Computed values

## ST12 germanium, -1.2% uniaxial strain along [110]
GLLB-SC results
theoretical band-gap energy: 0.4 eV

## CsRbFe$_{4}$As$_{4}$ in Cmmm, No. 65, -1.2% biaxial strain in the (100) plane
DFT-PBE results
magnetic moment: 0.3 Bohr magnetons per atom

## GeSi$_{2}$ in I$\bar{4}$m2, No. 119, +0.5% biaxial strain in the (001) plane
hybrid DFT (HSE06) results
theoretical band-gap energy: 1.0 eV

## SnSSe in P2/m, No. 10
PBE+D3(BJ) results
theoretical lowest direct bandgap: 0.959 eV

## Nb2RuCu in P4/mmm, -3% uniaxial strain along [001]
PET-OMat-S (machine-learned potential) results
volume per atom: 16 Å^3/atom

## BeSiN2 in P-6m2
DFT (LDA) results
remark: doubtful
lowest optical phonon frequency at Γ (imaginary shown as negative): -477.1 cm-1

## NaPd3 in I4/mmm, +2% biaxial strain in the (001) plane
PET-OMat-S (machine-learned potential) results
volume per atom: 16 Å^3/atom

## GdNaInHg in P4/nmm
DFT (r2SCAN) results
magnetic moment: 1.8 Bohr magnetons per atom